DFT results

Crystal; Space group; Method; Result
BaCu2SnS4; Ama2; DFT (r2SCAN); net magnetic moment μ 0.00 μ_B/atom
Ga2SeO6; P42/mnm; DFT (r2SCAN); bulk elastic modulus 216 GPa